At the r2SCAN+U level, columbite CoNb2O6 shows a Co spin magnetic moment m_s of 2.61 Bohr magnetons.